Computed values

Crystal	Symmetry	System	Method	Remark	Substitution energy [eV]
Au₂Nb	Cmcm	Cu substitutional on Au (Cu_Au), on 1 of 24 sublattice sites	DFT (PBEsol)	-	0.49
MoTi₂Ge₂Si₄	C222	Ga substitutional on Ge (Ga_Ge), on 1 of 8 sublattice sites	hybrid DFT (HSE06)	-	0.02
hexagonal YGaO3	P63cm	Mn substituting for Ga, 1 in 6	DFT-LDA	doubtful: it includes the strain energy of another functional's geometry	0.36
D022 Al₃V	-	Pd substitutional on Al (Pd_Al) (site 1 of 2), on 1 of 27 sublattice sites	BLYP	doubtful: it includes the strain energy of another functional's geometry	0.19
Sc2PdCuAl4	Amm2	Nb substituting for Sc (next to 10 Al and 3 Cu), 1 in 8	hybrid DFT (HSE06)	-	1.33
Al₅Rh₄Ru	P4/mmm	Ag substitutional on Ru (Ag_Ru), on 1 of 4 sublattice sites	optB88-vdW	doubtful: it includes the strain energy of another functional's geometry	1.61
AgHg2AlSe4	I-42m	Ga substituting for Hg, 1 in 8	DFT-LDA	doubtful: it includes the strain energy of another functional's geometry	-0.17
RhMnNb₆	Pm3̄	Au substitutional on Rh (Au_Rh), on 1 of 4 sublattice sites	PET-MAD-S 1.6 (machine-learned potential)	-	0.84
AuCo₄Zr	F4̄3m	Pt substitutional on Co (Pt_Co), on 1 of 16 sublattice sites	DFT (r2SCAN)	-	-0.90
L12 SnPt₃	-	Mo substitutional on Sn (Mo_Sn), on 1 of 8 sublattice sites	DFT (PBEsol)	-	1.25
AlGa₂P₃	Pm	Sn substitutional on Al (Sn_Al) (site 1 of 2), on 1 of 4 sublattice sites	SCAN+rVV10	doubtful: it includes the strain energy of another functional's geometry	2.58
NiAs-type MgTe	P6₃/mmc	Bi substitutional on Mg (Bi_Mg), on 1 of 24 sublattice sites	SCAN+rVV10	doubtful: it includes the strain energy of another functional's geometry	3.12
pyrite-type RuO₂	-	N substitutional on O (N_O), on 1 of 32 sublattice sites	DFT (r2SCAN)	-	2.74
tetragonal IrV	-	Au substitutional on vanadium (Au_V), on 1 of 16 sublattice sites	MACE-MPA-0 (machine-learned potential)	-	1.34
AuSnSb	R3	Zn substituting for Au (site 1 of 3), 1 in 12	r2SCAN-L	doubtful: it includes the strain energy of another functional's geometry	0.11
Mg3ZnO4	Cm	Au substituting for Mg (site 1 of 3), 1 in 12	DFT-LDA	doubtful: it includes the strain energy of another functional's geometry	7.69
Nb2WAlC2	P3m1	Cr substituting for W (3-fold site), 1 in 8	hybrid DFT (HSE06)	doubtful: the cells may differ in a second way, such as a distortion that only some of them made, so their differences needn't come from the stated change	1.03
In4Te2SeS	R3m	Cl substituting for Te (site 2 of 2), 1 in 8	HSE06+D3(BJ)	doubtful: it includes the strain energy of another functional's geometry	0.14
NiPt₄La	P3̄1m	Ir substitutional on Pt (Ir_Pt) (6-fold site), on 1 of 24 sublattice sites	PET-MAD-S 1.6 (machine-learned potential)	-	0.86
Cu₂YMg	Fm3̄m	Sc substitutional on Y (Sc_Y), on 1 of 8 sublattice sites	DFT (r2SCAN)	-	-0.06
Zr₃O	P6₃22	Co substitutional on Zr (Co_Zr), on 1 of 18 sublattice sites	DFT (r2SCAN)	-	1.78
GaRbPH	P3m1	Ba substitutional on Rb (Ba_Rb), on 1 of 9 sublattice sites	SCAN+rVV10	doubtful: it includes the strain energy of another functional's geometry	0.06
Ni₂Ti	P6₃/mmc	Al substitutional on Ni (Al_Ni) (site 1 of 2), on 1 of 24 sublattice sites	SOGGA	-	-0.74
Ga3Al4N7	Cm	Ge substituting for Ga (site 1 of 3), 1 in 6	PET-MAD-S 1.6 (machine-learned potential)	-	0.61
AlTa₂C MAX phase	-	Ir substitutional on Ta (Ir_Ta), on 1 of 16 sublattice sites	DFT (r2SCAN)	-	2.13
15R-SiC	R3m	Sn substitutional on Si (Sn_Si) (site 3 of 5), on 1 of 20 sublattice sites	PET-OMAD-S+D3(BJ) (machine-learned potential)	-	3.10
wurtz-stannite HgCu₂SiS₄	-	Au substitutional on Si (Au_Si), on 1 of 4 sublattice sites	DFT (PBEsol)	-	3.13
Zn₂SSe	Pm	Sb substitutional on S (Sb_S) (site 1 of 3), on 1 of 6 sublattice sites	DFT (PBEsol)	-	2.79
Al₂In₂ScN₅	Imm2	Cd substitutional on Al (Cd_Al), on 1 of 10 sublattice sites	PET-OMat-S (machine-learned potential)	-	4.38
GaAuPd₂Sc₄	R3̄m	Zn substitutional on Ga (Zn_Ga), on 1 of 4 sublattice sites	PET-MAD-S 1.6 (machine-learned potential)	-	0.50
In2TiF6	C2/m	Cl substituting for F (site 1 of 2), 1 in 18	DFT (PBEsol)	-	2.22
Al₂CuLiSe₄	I4̄	Pb substitutional on Li (Pb_Li), on 1 of 8 sublattice sites	DFT-LDA	doubtful: it includes the strain energy of another functional's geometry	4.04